Simulation summary

With PBEsol with a finer k-mesh on r²SCAN+rVV10 geometries, we obtain for the W(110)/wz-Al0.67Sc0.33N(0001)/W(110) heterostructure under short-circuit conditions (8 cation planes thick, ordered alloy with zigzag chains of the rarer cation, bcc W strained to fit the film, abrupt single-domain model, with 2/3 N added for each outermost cation at its top interface) (remark: not checked against measurements; an electrode reconstructed) an excess energy of the P↑ state over the P↓ state of -1.64 J m-2.